Computed values

When corundum-type In2O3 (space group R-3c) is calculated with HSE06@PBE, the calculated E<sub>gap</sub> is 2.64 eV. Experiment gives it a band gap of 3.0 eV (corundum type, approximate).
When Zn2GeSiN4 (space group P21) (+4.5% biaxial strain in the (100) plane, other dimensions held) is calculated with DFT (PBE), the nearest-neighbor distance averaged over all atoms is 1.899 angstrom, the shortest Ge–neighbor distance in the first coordination shell is 1.907 angstrom and the maximum first-shell bond length around germanium is 1.928 angstrom.
We ran DFT (PBEsol) on bismuth orthophosphate (space group Cmcm, no. 63) and found that its lattice constant a is 6.995 angstrom, its b is 6.349 angstrom, its cell length c is 7.187 angstrom, its density is 6.325 g/cm^3, its nearest-neighbor distance averaged over all atoms is 1.690 angstrom and its shortest P–neighbor distance in the first coordination shell is 1.543 angstrom. Experiment gives BiPO4 (P21/m) a density of 6.323 g/cm³.
When Cu2CdSnO4 (space group C2/m) (-3.6% biaxial strain in the (100) plane, other dimensions held) is calculated with PBE+D3, the energy difference ΔE with respect to the unstrained lattice is 25.44 meV atom⁻¹ and the ⟨σ<sub>∥</sub>⟩ (tension positive) is -8.521 GPa.
When Mg<sub>2</sub>SmMn<sub>9</sub> (space group P6<sub>3</sub>/mmc, no. 194) is calculated with DFT (PBE), the V/N is 14.7 Å3/atom.
When cubic PbHfO3 (space group Pm-3m) (at 5 GPa) is calculated with DFT (PBEsol), the lattice constant a is 4.082 angstrom, the density is 10.59 g/cm^3, the nearest-neighbor distance averaged over all atoms is 2.210 angstrom and the avg. NN distance at the Hf site (6 neighbors) is 2.041 angstrom.
We ran DFT (PBE) on Ga<sub>3</sub>AlN<sub>4</sub> (space group Cm, no. 8) (biaxial ε<sub>∥</sub> = +1%, (001) plane) and found that its calculated E<sub>gap</sub> is 1.92 eV. As measured, Al0.25Ga0.75N (alloy) has an optical gap of 4.2 eV (film, nanostructure, 10 K, approximate absorption edge, waveguide layer in GaN quantum dot heterostructure, photoluminescence excitation).
When AgInOSe (space group Pmm2, no. 25) is calculated with PBE+D3(BJ), the V/N is 24.8 Å3/atom.
We ran PBE+D3(BJ) on AlBP<sub>2</sub> (space group P-3m1, no. 164) (under 2 GPa) and found that its lattice constant a is 3.227 angstrom, its cell length c is 12.35 angstrom, its density is 2.973 g/cm^3, its nearest-neighbor distance averaged over all atoms is 2.095 angstrom, its shortest B–neighbor distance in the first coordination shell is 1.920 angstrom and its maximum first-shell bond length around boron is 1.920 angstrom.
When HfTaN2 (space group P-6m2) is calculated with PET-OMat-S (machine-learned potential), the lowest zone-centre optic mode frequency (negative when imaginary) is 121.0 1/cm.
We ran DFT-LDA on Na3As-type trisodium phosphide (in the unit cell of Na<sub>3</sub>As) (remark: without LO-TO splitting) and found that its highest optical phonon frequency at Γ is 226 1/cm.
When SnGe<sub>2</sub>SiO<sub>8</sub> (space group P3m1, no. 156) is calculated with MACE-MPA-0+D3(BJ) (machine-learned potential) (remark: without LO-TO splitting), the highest optical phonon frequency at Γ is 1106 1/cm.
We ran PBE+D3(BJ) on InGaSe<sub>2</sub> (space group P-6m2, no. 187) and found that its lattice constant a is 3.897 angstrom, its cell length c is 16.40 angstrom, its density is 5.274 g/cm^3 and its nearest-neighbor distance averaged over all atoms is 2.557 angstrom.
When GeSi<sub>3</sub> (space group P3m1, no. 156) (+3% (0001) biaxial strain, out-of-plane dimension fixed) is calculated with DFT (PBE), the nearest-neighbor distance averaged over all atoms is 2.427 angstrom, the shortest Ge–neighbor distance in the first coordination shell is 2.462 angstrom and the maximum first-shell bond length around germanium is 2.466 angstrom.
When RuNbP<sub>2</sub> (space group P3m1, no. 156) (under 6 GPa) is calculated with DFT (PBE), the V/N is 17.1 Å3/atom.
We ran DFT (PBE) on lithium hexafluoromanganate(IV) (space group P-31c, no. 163) (under uniaxial strain of +4.5% in the [0001] direction, other dimensions fixed) and found that its net spin moment is 0.33 Bohr magnetons per atom.